DFT results

compound	space group	method	ΔEf [eV atom⁻¹]
Ti5WGe2Si2	Cmmm	PET-OMAD-S (machine-learned potential)	-0.45